{"compound": "BiGe₄Te₅", "space_group": "Immm, no. 71", "method": "r2SCAN+rVV10", "Bader partial charge averaged over Bi sites [e]": 0.54, "Bader partial charge averaged over Ge sites [e]": 0.40, "Bader partial charge averaged over Te sites [e]": -0.42}
{"compound": "MgZr₆Zn₅", "space_group": "Immm, no. 71", "method": "DFT (r2SCAN)", "Bader partial charge averaged over Mg sites [e]": 1.38, "Bader partial charge averaged over Zr sites [e]": 0.89, "Bader partial charge averaged over Zn sites [e]": -1.35}
{"compound": "Zr₂Ir₂Ga", "space_group": "Immm, no. 71", "method": "DFT (r2SCAN)", "Bader partial charge averaged over Zr sites [e]": 1.68, "Bader partial charge averaged over Ir sites [e]": -1.79, "Bader partial charge averaged over Ga sites [e]": 0.23}
{"compound": "Ca₂Zn₅Sn", "space_group": "Cmcm, no. 63", "method": "DFT (r2SCAN)", "Bader partial charge averaged over Ca sites [e]": 1.38, "Bader partial charge averaged over Zn sites [e]": -0.33, "Bader partial charge averaged over Sn sites [e]": -1.09}
{"compound": "Cu₂NiF₅", "space_group": "Cmcm, no. 63", "method": "r2SCAN+U", "Bader partial charge averaged over Cu sites [e]": 1.13, "Bader partial charge averaged over Ni sites [e]": 1.49, "Bader partial charge averaged over F sites [e]": -0.75}
{"compound": "SrAuNpTe3", "space_group": "Cmcm", "method": "r2SCAN+rVV10", "Bader partial charge averaged over Sr sites [e]": 1.50, "Bader partial charge averaged over Au sites [e]": -0.45, "Bader partial charge averaged over Np sites [e]": 1.65, "Bader partial charge averaged over Te sites [e]": -0.90}
{"compound": "LiNiNpS₃", "space_group": "P2₁/m, no. 11", "method": "DFT (r2SCAN)", "Bader partial charge averaged over Li sites [e]": 0.91, "Bader partial charge averaged over Ni sites [e]": 0.55, "Bader partial charge averaged over Np sites [e]": 1.91, "Bader partial charge averaged over S sites [e]": -1.12}
{"compound": "TiTe", "space_group": "Pnma, no. 62", "method": "DFT (r2SCAN)", "Bader partial charge averaged over Ti sites [e]": 1.23, "Bader partial charge averaged over Te sites [e]": -1.23}